DFT results

Ca2SiB7 (Pmc2_1), compare: mixture; LDA against the same mixture; energy in LDA above the mixture of its competing phases: -1 meV per atom
Li2Cu2Co5O10 (P-3m1), compare: mixture; LDA against the same mixture; energy in LDA above the mixture of its competing phases: 33 meV per atom
BaSrTh2O6 (P2_1/m), compare: mixture; LDA against the same mixture; energy in LDA above the mixture of its competing phases: 82 meV per atom
LiAlC (Pnma), compare: mixture; LDA against the same mixture; energy in LDA above the mixture of its competing phases: -66 meV per atom
KLi2Be3P3 (P6_3/mmc), compare: mixture; LDA against the same mixture; energy in LDA above the mixture of its competing phases: 36 meV per atom
LaIrAs (I4_1md), compare: mixture; LDA against the same mixture; energy in LDA above the mixture of its competing phases: 10 meV per atom
YFe2B2 (I4/mmm), compare: mixture; LDA against the same mixture; energy in LDA above the mixture of its competing phases: -78 meV per atom
Lu2NiGe3 (P6/mmm), compare: mixture; LDA against the same mixture; energy in LDA above the mixture of its competing phases: 67 meV per atom
η-Nb3Ni2Si, compare: mixture; LDA against the same mixture; energy in LDA above the mixture of its competing phases: 48 meV per atom
YTiB4 (P6/mmm), compare: mixture; LDA against the same mixture; energy in LDA above the mixture of its competing phases: 18 meV per atom
Cu2MnO4 (Imma), compare: mixture; LDA against the same mixture; energy in LDA above the mixture of its competing phases: 30 meV per atom
RbLuHfO4 (Pmc2_1), compare: mixture; LDA against the same mixture; energy in LDA above the mixture of its competing phases: 23 meV per atom
CsRbO (F-43m), compare: mixture; LDA against the same mixture; energy in LDA above the mixture of its competing phases: 39 meV per atom
Pr3Pt3Bi4 (I-43d), compare: mixture; LDA against the same mixture; energy in LDA above the mixture of its competing phases: 33 meV per atom
Cs2RbCaF5 (Pmm2), compare: mixture; LDA against the same mixture; energy in LDA above the mixture of its competing phases: 25 meV per atom
Sr2ThO4 (Pbam), compare: mixture; LDA against the same mixture; energy in LDA above the mixture of its competing phases: 48 meV per atom